| compound | symmetry | case | theory | remark | result |
|---|---|---|---|---|---|
| CuV4O11 (100) | Cm | - | r2SCAN | may be polar | surface energy 0.61 J/m² |
| VRe2O9 | Cmc21 | - | r2SCAN+rVV10 | - | net magnetic moment 0.00 μB per atom |
| Y2GaSn | P21/m | - | r2SCAN | - | bulk modulus 72 GPa |
| AgHg2GaSe4 | I-42m | - | r2SCANh | - | calculated least direct gap 0.56 eV; density 6.88 g/cm³; energy above competing phases 2 meV/atom |
| MoRu7 | P-6m2 | - | r2SCAN | - | formation energy -0.04 eV per atom |
| HfHg | P4/nmm | - | isotropic Eliashberg theory in r2SCAN | - | superconducting temperature by isotropic Eliashberg theory in r2SCAN 4.3 K |
| Nb4FeP | P4/mcc | - | PBEsol | - | shear modulus 95 GPa; Young's modulus 248 GPa |
| LiIr2Si (100) | Fm-3m | - | r2SCAN | - | work function 3.77 eV |
| Li2BaSiTe4 | I-42m | - | r2SCAN+rVV10 | - | volume 31.2 Å³ per atom |
| Mo2Te3Se | P3m1 | - | r2SCAN+rVV10 | - | formation energy -0.40 eV per atom |
| W2Al | I4/mmm | (110) surface | r2SCAN | - | surface energy 2.25 J/m² |
| Sc2TeSe2 | Immm | - | AFQMC on cohesion (with the RPA's size correction) | - | cohesive energy by AFQMC 4.785 eV per atom; share of the cohesive energy that comes from correlation 36 % |